Task: estimate the DFT-PBEsol result for interstitial carbon at the coincidence boundary between RuAl(110) and the O-terminated (0001) surface of α-quartz SiO₂ (interfacial solute density of one atom per 1.26 nm², 10:6 surface cells in coincidence at 0°, SiO₂ side strained by 1.1% and -1%) (remark: not checked against measurements; an idealized interface, with no sites tried inside the SiO2; the partner has distorted; the interface was relaxed in a higher electronic state).
Answer: lowest segregation energy relative to an interstitial site in bulk RuAl (negative = favored) -0.64 eV